{"formula": "monoclinic ZrO2", "sg": "P21/c", "case": "Ca on Zr's site next to interstitial H, charge 0, spin 1/2, about C1 symmetry, nucleus: Zr with 7 O at 2.07 to 2.23 Å, 3.56 Å from the atom with the most spin, mean of 2 alike", "xc": "HSE06", "remark": "this charge is never the stable one; the isotropic part lacks core polarization", "⁹¹Zr dipolar hyperfine term T (A∥ = a_iso + 2T) [MHz]": -0.54}
{"formula": "HZO", "sg": "No. 7", "case": "complex of a Sc dopant on a Hf site and a Si dopant on a Hf site, polar orthorhombic phase, Hf and Zr in alternate (001) planes, charge 0, spin 1/2, about C1 symmetry, nucleus: Zr with 7 O at 2.04 to 2.34 Å, 3.53 Å from the atom with the most spin", "xc": "DD-PBE0 on HSE06 geometries", "remark": "a lower, rearranged state exists; the isotropic part lacks core polarization", "⁹¹Zr dipolar hyperfine term T (A∥ = a_iso + 2T) [MHz]": -0.20}